Formula, Symmetry, System, Functional, Result
Au4Si2Sn2Y3, "Immm, no. 71", Au-197 Moessbauer spectrometry, r²SCAN, quadrupole splitting (QS) at the Au site -1.08 mm/s; principal EFG component Vzz at the Au site -10.2 ×10²¹ V/m²; (Vxx − Vyy)/Vzz at the Au site 0.05
IrLa3Si3, "C2/m, no. 12", Ir-193 Moessbauer spectrometry, r²SCAN, quadrupole splitting (QS) at the Ir site 1.45 mm/s; principal EFG component Vzz at the Ir site 9.40 ×10²¹ V/m²; (Vxx − Vyy)/Vzz at the Ir site 0.09
Au2BaMgSn, "I-4m2, no. 119", Au-197 Moessbauer spectrometry, r²SCAN, quadrupole splitting (QS) at the Au site 2.74 mm/s; principal EFG component Vzz at the Au site 25.7 ×10²¹ V/m²; (Vxx − Vyy)/Vzz at the Au site 0.10
CIrLa2Pd, "P4/mmm, no. 123", Ir-193 Moessbauer spectrometry, r²SCAN, quadrupole splitting (QS) at the Ir site -12.12 mm/s; principal EFG component Vzz at the Ir site -78.6 ×10²¹ V/m²; (Vxx − Vyy)/Vzz at the Ir site 0.00
IrLa2Pt, "Amm2, no. 38", Ir-193 Moessbauer spectrometry, r²SCAN, quadrupole splitting (QS) at the Ir site 1.57 mm/s; principal EFG component Vzz at the Ir site 10.2 ×10²¹ V/m²; (Vxx − Vyy)/Vzz at the Ir site 0.01
InIrLa, "C2/m, no. 12", Ir-193 Moessbauer spectrometry, r²SCAN, quadrupole splitting (QS) at the Ir site 7.65 mm/s; principal EFG component Vzz at the Ir site 47.4 ×10²¹ V/m²; (Vxx − Vyy)/Vzz at the Ir site 0.53
AuBa4, "I4_1/amd, no. 141", Au-197 Moessbauer spectrometry, r²SCAN, quadrupole splitting (QS) at the Au site -3.58 mm/s; principal EFG component Vzz at the Au site -33.7 ×10²¹ V/m²; (Vxx − Vyy)/Vzz at the Au site 0.00
AgAu2NSr6, "P2_1/c, no. 14", Au-197 Moessbauer spectrometry, r²SCAN, quadrupole splitting (QS) at the Au site 0.99 mm/s; principal EFG component Vzz at the Au site 8.57 ×10²¹ V/m²; (Vxx − Vyy)/Vzz at the Au site 0.74